Computed values

| Crystal | Space group | System | Method | Remark | E_surf [J/m^2] |
|---|---|---|---|---|---|
| tetragonal potassium tetrafluoroaluminate | I4̄m2, no. 119 | (100) face, 7.3 Å thick film | GGA-PBE | - | 0.16 |
| tetragonal RuNiSi₄ | P4/mmm, no. 123 | (101) face, 6.4 Å thick film | GGA-PBE | - | 1.07 |
| tetragonal zirconium silicon telluride | P4/nmm, no. 129 | (100) face, 20.4 Å thick film | r²SCAN | doubtful: it includes the strain energy of another functional's geometry | 1.45 |
| monoclinic Ti₃CuAl₂ | P2/m, no. 10 | (001) face, 6.8 Å thick film | GGA-PBE | - | 1.79 |
| trigonal ordered Mg₀.₅Zn₀.₅Te | P3m1, no. 156 | (112̄0) face, 6.6 Å thick film | PET-MAD-S 1.6 (machine-learned potential) | - | 0.34 |
| ruthenium | - | (0001) face, 12.7 Å thick film | WC | doubtful: it includes the strain energy of another functional's geometry | 2.99 |
| orthorhombic Ni₂CuSn | Cmcm, no. 63 | (001) face, 8.6 Å thick film | GGA-PBE | - | 1.13 |
| monoclinic NaLaCd₄P₄ | P2/m, no. 10 | (100) face, 21.0 Å thick film | GGA-PBEsol | - | 0.54 |
| orthorhombic Cs₃BrI₂ | Cmmm, no. 65 | (100) face, 15.7 Å thick film | GGA-PBEsol | - | 0.13 |
| CoSn2 | I4/mcm | (101) surface, 8.2 Å film | GGA-PBE | doubtful: it includes the strain energy of another functional's geometry | 0.58 |
| HfZr2S6 | P-3m1 | (0001) surface, 8.7 Å film | PET-MAD-S 1.6 (machine-learned potential) | - | 0.74 |
| RbFe2Bi2 | I4/mmm | (101) surface, 10.5 Å film | GGA-PBEsol | - | 0.61 |
| rhombohedral MgZr | R3̄m, no. 166 | (112̄0) face, 10.6 Å thick film | EAM (force field) | - | 1.43 |
| W2MoSi6 | C222 | (001) surface, 19.9 Å film | rSCAN | doubtful: it includes the strain energy of another functional's geometry | 2.09 |
| rhombohedral ordered Ba₀.₅Sr₀.₅O | R3̄m, no. 166 | (112̄0) face, 7.6 Å thick film | PET-OMat-S+D3(BJ) (machine-learned potential) | - | 1.04 |
| tetragonal YInN₂ | P4/mmm, no. 123 | (110) face, 7.2 Å thick film | SevenNet-0 (machine-learned potential) | - | 0.77 |